Simulation summary

Rb3NaAu2Bi2 (Pm) / PET-MAD-S 1.6 (machine-learned potential) / GH: 5.00 GPa / Hill-averaged Young's modulus: 13.67 GPa / Poisson's ratio (Hill): 0.368 / longitudinal sound speed in the polycrystalline material: 1.957 km s⁻¹ / transverse acoustic velocity vT in polycrystalline form: 0.895 km s⁻¹ / elastic-constant Debye temperature TD: 90.68 K
intermetallic Zr2Ti2Zn (Cmmm) / PET-OMat-S (machine-learned potential) / GH: 25.56 GPa / Hill-averaged Young's modulus: 70.04 GPa / Poisson's ratio (Hill): 0.370 / longitudinal sound speed in the polycrystalline material: 4.559 km s⁻¹ / transverse acoustic velocity vT in polycrystalline form: 2.072 km s⁻¹ / elastic-constant Debye temperature TD: 259.9 K